Computed values

| compound | symmetry | system | method | remark | solute–vacancy binding enthalpy at 0 K (positive when the pair is bound) [eV] |
|---|---|---|---|---|---|
| Nb₄N₃ | I4/mmm, no. 139 | Sc diffusing by the vacancy mechanism, on the Nb sublattice, in a pair with one Nb vacancy | PBEsol on r2SCAN geometries | not checked against measurements | 0.06 |